Calculated properties

With r2SCAN meta-GGA, we obtain for the neutral silver vacancy in GaZn$_{2}$AgSe$_{4}$ (space group I-42m, tetragonal) a change in total supercell magnetisation on introducing a vacancy of 0.00 μB. Calculations on the neutral selenium vacancy in Bi$_{4}$Cs$_{2}$Se$_{7}$ (space group P2$_{1}$/m, monoclinic) with r2SCAN meta-GGA yield a change in total supercell magnetisation on introducing a vacancy of 0.00 μB. Calculations on the neutral sulfur vacancy in ellisite (Tl$_{3}$AsS$_{3}$) with r2SCAN meta-GGA yield a change in total supercell magnetisation on introducing a vacancy of 0.00 μB. With PBE0, we obtain for the neutral oxygen vacancy in Rh$_{2}$CoO$_{4}$ (space group Fd-3m, cubic) a change in total supercell magnetisation on introducing a vacancy of 0.00 μB. Calculations on the neutral nitrogen vacancy in NbZr$_{7}$N$_{8}$ (space group Fm-3m, cubic) with r2SCAN meta-GGA yield a change in total supercell magnetisation on introducing a vacancy of 0.00 μB. Calculations on the neutral oxygen vacancy in GaY$_{3}$O$_{6}$ (space group Cmc2$_{1}$, orthorhombic) with r2SCAN meta-GGA yield a change in total supercell magnetisation on introducing a vacancy of 0.00 μB. With r2SCAN meta-GGA, we obtain for the neutral carbon vacancy in VTiC$_{2}$ (space group R-3m, rhombohedral) a change in total supercell magnetisation on introducing a vacancy of 0.00 μB. With r2SCAN meta-GGA, we obtain for the neutral nitrogen vacancy in WC-type NbN a change in total supercell magnetisation on introducing a vacancy of 0.00 μB.